Simulation summary

1. Ba₂BiRhO₅ [Cmcm]: r2SCAN+rVV10 modulus of rigidity 58 GPa, elastic modulus (E) 144 GPa
2. Tl₃Ga₃SiSe₈ [P-42c]: r2SCAN+rVV10 modulus of rigidity 15 GPa, elastic modulus (E) 39 GPa